First-principles data

absorbed moisture (a single H2O, molecular or as two -OH groups) in InGaZnO4 quenched to the amorphous state at 270 K/ps, at a site beside a void where it rests at charge 0 as two hydroxyls, with O bonded to Zn at 2.00 Å, Zn at 2.06 Å, Ga at 2.11 Å, and O bonded to Zn at 2.06 Å, In at 2.11 Å by DD-PBE0 (remark: a learned potential made the glass; not checked against measurements, and a related check on crystals missed; one site in one model) -> energy difference ΔE (two hydroxyls minus intact molecule) -0.17 eV